Calculated properties

With PET-MAD-S 1.6 (machine-learned potential), we obtain for the (100) surface of Ba2PdO3 in Immm (3.9 Å film) a surface energy per unit area of 0.82 J m-2.

With rigid-ion Morse (force field), we obtain for Mg1 O3 Zn2(11-20) in P3m1 (thickness t = 8.0 Å) a surface energy per unit area of 1.28 J m-2.

Calculations on Mo1 Ni1 Si1(1 1 0) in F-43m (thickness t = 4.0 Å) with PET-OMat-S (machine-learned potential) yield a surface energy per unit area of 1.65 J m-2.

With DFT-PBE, we obtain for Ba1 Si4 Sr1(1 1 0) in C222₁ (thickness t = 6.7 Å) a surface energy per unit area of 0.80 J m-2.

With DFT-PBE, we obtain for As1 Nb6 P5(0 1 0) in Imm2 (thickness t = 10.1 Å) (remark: doubtful: it includes the strain energy of another functional's geometry) a surface energy per unit area of 2.80 J m-2.

With DFT (r2SCAN), we obtain for the (010) surface of PtNiGeSi in P21/m (3.5 Å film) (remark: doubtful: it includes the strain energy of another functional's geometry) a surface energy per unit area of 1.17 J m-2.

With DFT (LDA), we obtain for aluminum antimonide(1 1 0) in Cmcm (thickness t = 16.7 Å) (remark: doubtful: it includes the strain energy of another functional's geometry) a surface energy per unit area of 0.56 J m-2.

With MACE-MPA-0+D3(BJ) (machine-learned potential), we obtain for Mg1 S1 Se1 Zn1(11-20) in P3m1 (thickness t = 4.0 Å) a surface energy per unit area of 0.49 J m-2.

Calculations on the (11-20) surface of SiPb in P63mc (8.8 Å film) with PBE+D3(BJ) (remark: doubtful: it includes the strain energy of another functional's geometry) yield a surface energy per unit area of 0.71 J m-2.

With SevenNet-l3i5 (machine-learned potential), we obtain for the (110) surface of IrWO5 in Amm2 (4.1 Å film) a surface energy per unit area of 0.86 J m-2.

Calculations on the (0 1 0) surface plane of herzenbergite (tin monosulfide) (thickness t = 8.0 Å) with WC (remark: doubtful: it includes the strain energy of another functional's geometry) yield a surface energy per unit area of 0.44 J m-2.

Calculations on Al2 Ni1 Ru1(1 1 0) in P4/mmm (thickness t = 10.5 Å) with DFT-PBE (remark: doubtful: it includes the strain energy of another functional's geometry) yield a surface energy per unit area of 1.95 J m-2.

Calculations on copper chromium disulfide(11-20) in R3m (thickness t = 3.5 Å) with SCAN (remark: doubtful: it includes the strain energy of another functional's geometry) yield a surface energy per unit area of 0.66 J m-2.

Calculations on Al3 Ga2 Sb5(1 0 0) in C2 (thickness t = 4.9 Å) with PET-OMAD-S (machine-learned potential) yield a surface energy per unit area of 0.86 J m-2.

With PET-MAD-S 1.6 (machine-learned potential), we obtain for N2 Ti1 Zr1(10-10) in R-3m (thickness t = 5.3 Å) a surface energy per unit area of 2.74 J m-2.

With DFT (r2SCAN), we obtain for the (001) surface of HfTa2Si6 in C222 (19.9 Å film) a surface energy per unit area of 2.51 J m-2.

Calculations on the (110) surface of WMoSi4 in Cmme (3.9 Å film) with PET-MAD-S 1.6 (machine-learned potential) yield a surface energy per unit area of 2.56 J m-2.

With DFT (r2SCAN), we obtain for Ge5 S1 Te4(0 1 0) in Cm (thickness t = 4.1 Å) (remark: doubtful: it includes the strain energy of another functional's geometry) a surface energy per unit area of 0.16 J m-2.

Calculations on the (11-20) surface of ZrVC2 in R-3m (6.2 Å film) with MACE-MPA-0 (machine-learned potential) yield a surface energy per unit area of 2.48 J m-2.

With MACE-MPA-0 (machine-learned potential), we obtain for Heusler Ni₂MnSn(1 1 0) (thickness t = 6.3 Å) a surface energy per unit area of 1.26 J m-2.

With DFT-PBEsol, we obtain for Ag2 K1 Sb1 Te4(1 0 0) in I-42m (thickness t = 7.3 Å) a surface energy per unit area of 0.16 J m-2.

Calculations on Hf1 S4 Sn1(1 1 0) in Imma (thickness t = 10.3 Å) with PET-OMat-S (machine-learned potential) yield a surface energy per unit area of 0.34 J m-2.

With r2SCAN+SOC, we obtain for Nb1 P2 Ta1(0 1 0) in Pc (thickness t = 9.4 Å) (remark: doubtful: it includes the strain energy of another functional's geometry) a surface energy per unit area of 2.32 J m-2.

With DFT-PBE, we obtain for Ag1 Co2 Cu1(1 1 0) in P4mm (thickness t = 5.7 Å) a surface energy per unit area of 1.50 J m-2.

With BLYP, we obtain for body-centered cubic tantalum(1 1 0) (thickness t = 13.9 Å) a surface energy per unit area of 1.76 J m-2. In the lab, Ta (Im-3m) shows a mean surface energy of 2.5 J/m² (at the melting point).

With DFT-PBEsol, we obtain for Ag1 Ge1 Sc1(10-10) in P-62m (thickness t = 9.8 Å) a surface energy per unit area of 1.63 J m-2.

With r2SCAN+SOC, we obtain for hexagonal germanium dioxide(0001) (thickness t = 13.3 Å) (remark: doubtful: it includes the strain energy of another functional's geometry) a surface energy per unit area of 0.79 J m-2.

With DFT (r2SCAN), we obtain for Al4 Ga1 P5(1 0 0) in Imm2 (thickness t = 7.8 Å) a surface energy per unit area of 1.01 J m-2.

Calculations on the (111) surface of Ni in Fm-3m (9.9 Å film) with DFT-PBE (remark: doubtful: it includes the strain energy of another functional's geometry) yield a surface energy per unit area of 2.17 J m-2. Measurements on Ni (Fm-3m) find a mean surface energy of 1.73 J/m².

Calculations on the (010) surface of TiNbGe4 in Amm2 (7.4 Å film) with DFT (r2SCAN) (remark: doubtful: it includes the strain energy of another functional's geometry) yield a surface energy per unit area of 1.42 J m-2.

Calculations on Ga1 N3 Sc2(10-10) in P-3m1 (thickness t = 8.1 Å) with PET-MAD-S 1.6 (machine-learned potential) yield a surface energy per unit area of 3.06 J m-2.

With vdW-DF2, we obtain for O5 Ta1 V1(0 1 0) in P2₁/m (thickness t = 5.6 Å) (remark: doubtful: it includes the strain energy of another functional's geometry) a surface energy per unit area of 0.53 J m-2.